First-principles data

Task: estimate the PBEsol on r2SCAN geometries result for one impact of a neutral 50 eV Ar atom on H/Si(111) at 1 ML on top Si sites with 5.2 H atoms per nm² swapped for F (incident along the normal, aimed at a point 0.1 Å from the highest Si atom, on a line that passes 0.10 Å from H 1.5 Å above the top and 0.10 Å from Si at the top, slab at 0 K) (remark: not checked against measurements; one trajectory, not a mean).
Answer: net energy change of the relaxed slab plus any departed species at rest, relative to the pristine slab and the free projectile 8.62 eV

Task: estimate the r2SCAN+rVV10 on r2SCAN geometries result for one impact of a neutral 25 eV Br atom on restructured amorphous Si3N4 with fluorine and NH (incident along the normal, on a line that passes 1.77 Å from H 0.7 Å above the top and 1.30 Å from N at the top, slab at 0 K) (remark: not checked against measurements; a longer run might end differently; one trajectory, not a mean; a learned potential made the glass).
Answer: long-term energy change, relaxed Br-bearing slab and sputtered species at rest, relative to the intact slab plus the free Br projectile -0.80 eV